| Formula | Case | Theory | Remark | Areal density of contacts between oxygen in the film and ruthenium in the electrode [per nm²] | Shortest O(film)–Ru(electrode) distance [Å] | Interatomic distance averaged over O(film)···Ru(electrode) contacts [Å] | Areal density of contacts between hafnium in the film and oxygen in the electrode [per nm²] | Shortest Hf(film)–O(electrode) distance [Å] | Interatomic distance averaged over Hf(film)···O(electrode) contacts [Å] |
|---|---|---|---|---|---|---|---|---|---|
| zero-bias junction of FE Hf0.5Zr0.5O2(001) (Pca2_1) with O-terminated RuO2(100) on both sides | 8 cation planes thick, ordered alloy, rutile RuO2 strained to fit the film, abrupt single-domain model, polarization counted from cubic fluorite, with 1/2 O added and 1/2 H added for each outermost cation at its top interface, polarized away from the top interface, at the interface that the polarization points toward | r2SCAN+rVV10 | not checked against measurements; the film became distorted at an interface; the film reconstructed here | 7.6 | 1.85 | 2.00 | 5.0 | 2.03 | 2.10 |